First-principles data

| Formula | Case | Theory | Remark | Energy barrier for the entire pathway, neglecting zero-point vibrational energy [eV] |
|---|---|---|---|---|
| inward diffusion of S at the Ti(0001) surface | 1.9 S atoms/nm², from its most stable site on the surface to that up to 2.15 Å deep | BEEF-vdW on rescaled rev-vdW-DF2 geometries | not checked against measurements; magnetic, but relaxed without spin; a whole plane shifted sideways, so it may depend on the slab's size | 1.76 |